Computed values

Compound  Symmetry  Theory  Shear modulus μ [GPa]  Young's modulus [GPa]
Zr2Ni3  Cmcm  r2SCAN  38  105
TiWSi  P-62m  r2SCAN  94  246
Al7C3N3  P6_3mc  r2SCAN  113  281
Rb2LiGaF6  R-3m  r²SCAN+rVV10  29  73
m-GaTe  -  r²SCAN+rVV10  15  37
α-Zn2P2O7  C2/c  r2SCAN  52  134
WRh  Pmma  r2SCAN  153  395
BaSr2SiO5  I4/mcm  r2SCAN  57  143
Li2PO2N  Cmc2_1  r²SCAN+rVV10  64  157
Cu8Ga7AlO16  P1  r2SCAN  28  76
Ta2GaN  P63/mmc  PBEsol  115  297
Ho2Te5  Cmcm  r²SCAN+D4  25  65